Computed values

formula, symmetry, functional, result
monoclinic potassium bismuth fluoride (K5Bi2F12), C2/m, DFT-r2SCAN, minimum bismuth–fluorine bond distance d_min 2.23 Å; minimum potassium–fluorine bond distance d_min 2.56 Å
orthorhombic bismuth copper oxide (BiCuO2), Immm, DFT-r2SCAN, minimum copper–oxygen bond distance d_min 1.82 Å; minimum bismuth–oxygen bond distance d_min 2.18 Å
tetragonal cobalt copper arsenide (CoCuAs), P4/nmm, DFT-r2SCAN, minimum cobalt–arsenic bond distance d_min 2.35 Å; minimum copper–arsenic bond distance d_min 2.40 Å
Li2LaAlH8, P-1, DFT-r2SCAN, minimum aluminum–hydrogen bond distance d_min 1.69 Å; minimum lithium–hydrogen bond distance d_min 1.81 Å; minimum lanthanum–hydrogen bond distance d_min 2.39 Å
tetragonal intermetallic Sc2IrGa8, P4/mmm, DFT-r2SCAN, minimum iridium–gallium bond distance d_min 2.51 Å; Ga–Ga nearest-neighbor distance 2.79 Å; minimum scandium–gallium bond distance d_min 2.86 Å
cubic intermetallic CoIrGaAl, F-43m, DFT-r2SCAN, minimum cobalt–aluminum bond distance d_min 2.55 Å; minimum cobalt–gallium bond distance d_min 2.55 Å; minimum iridium–gallium bond distance d_min 2.55 Å
tetragonal TlHgAt, P4/nmm, r2SCAN+rVV10, minimum thallium–astatine bond distance d_min 3.41 Å; Hg–Hg nearest-neighbor distance 3.46 Å
tetragonal barium cobalt americium sulfide (BaCoAm2S5), I4/mcm, DFT-r2SCAN, minimum cobalt–sulfur bond distance d_min 2.23 Å; minimum americium–sulfur bond distance d_min 2.78 Å; minimum barium–sulfur bond distance d_min 3.34 Å
monoclinic titanium sulfide (Ti3S4), C2/m, DFT-r2SCAN, minimum titanium–sulfur bond distance d_min 2.42 Å
triclinic C18H22Br4Hg2S2, P-1, r2SCAN+rVV10, minimum carbon–hydrogen bond distance d_min 1.08 Å; C–C nearest-neighbor distance 1.39 Å; minimum carbon–sulfur bond distance d_min 1.81 Å; minimum mercury–sulfur bond distance d_min 2.54 Å; minimum mercury–bromine bond distance d_min 2.56 Å
rhombohedral intermetallic Sc4RhGa2Al, R-3m, DFT-r2SCAN, minimum scandium–rhodium bond distance d_min 2.76 Å; minimum scandium–gallium bond distance d_min 2.83 Å; minimum scandium–aluminum bond distance d_min 2.92 Å
tetragonal intermetallic Co5Ir4, I4/mmm, DFT-r2SCAN, Co–Co nearest-neighbor distance 2.47 Å; minimum cobalt–iridium bond distance d_min 2.60 Å
rhombohedral Tm(HCO2)3, R3m, DFT-r2SCAN, minimum hydrogen–carbon bond distance d_min 1.09 Å; minimum carbon–oxygen bond distance d_min 1.25 Å; minimum thulium–oxygen bond distance d_min 2.31 Å
cubic Sb3TeSe3, I-43m, r2SCAN+rVV10, minimum antimony–selenium bond distance d_min 2.77 Å; minimum antimony–tellurium bond distance d_min 2.94 Å
monoclinic intermetallic V2Ru3Ir3, Pm, DFT-r2SCAN, minimum vanadium–ruthenium bond distance d_min 2.63 Å; minimum vanadium–iridium bond distance d_min 2.64 Å
orthorhombic titanium chromium boride (Ti3CrB4), Pmmm, DFT-r2SCAN, B–B nearest-neighbor distance 1.76 Å; minimum chromium–boron bond distance d_min 2.35 Å; minimum titanium–boron bond distance d_min 2.35 Å
MgVF6, C2, r2SCAN+U, minimum vanadium–fluorine bond distance d_min 1.83 Å; minimum magnesium–fluorine bond distance d_min 1.98 Å
tetragonal intermetallic BaPt4Al4, I4/m, DFT-r2SCAN, minimum platinum–aluminum bond distance d_min 2.48 Å; minimum barium–platinum bond distance d_min 3.28 Å
triclinic Ni3OF5, P1, r2SCAN+U, minimum nickel–oxygen bond distance d_min 1.93 Å; minimum nickel–fluorine bond distance d_min 1.99 Å
BaAlSn, Pnma, DFT-r2SCAN, minimum aluminum–tin bond distance d_min 2.77 Å; minimum barium–tin bond distance d_min 3.55 Å
NiFeGaO4, P4122, r2SCAN+U, minimum gallium–oxygen bond distance d_min 1.86 Å; minimum iron–oxygen bond distance d_min 1.99 Å; minimum nickel–oxygen bond distance d_min 2.05 Å
monoclinic mercury iron chloride (HgFeCl14), C2, r2SCAN+rVV10, minimum iron–chlorine bond distance d_min 2.11 Å; Cl–Cl nearest-neighbor distance 2.26 Å; minimum mercury–chlorine bond distance d_min 2.53 Å
Sr8PtN4, R-3m, r2SCAN+rVV10, minimum strontium–nitrogen bond distance d_min 2.57 Å; minimum strontium–platinum bond distance d_min 3.05 Å
tetragonal sodium lithium vanadium selenide (NaLi2VSe4), I-42m, r2SCAN+rVV10, minimum vanadium–selenium bond distance d_min 2.28 Å; minimum lithium–selenium bond distance d_min 2.55 Å; minimum sodium–selenium bond distance d_min 2.94 Å